{"formula": "monoclinic MgZn(SO4)2", "sg": "P2_1/c, #14", "xc": "HSE06 hybrid DFT", "theoretical smallest direct gap [eV]": 6.95, "theoretical E_g (with SOC) [eV]": 6.88}
{"formula": "Pt9InSb2", "sg": "P4/mmm", "xc": "r2SCAN meta-GGA", "average Bader volume of Pt [Å3]": 17.2, "average Bader volume of In [Å3]": 13.1, "average Bader volume of Sb [Å3]": 15.0}